crystal & space group & case & functional & density of states within about 0.2 eV of the Fermi energy [states/eV per atom] \\
\hline
AgAuLa2Mg4 & Amm2, #38 & (1 1 0) surface plane, 9.9 Å film & PBEsol & 0.792 \\
AlPd2Sr2 & Fdd2, #43 & (1 0 0) surface plane, 5.1 Å film & optB88-vdW & 0.630 \\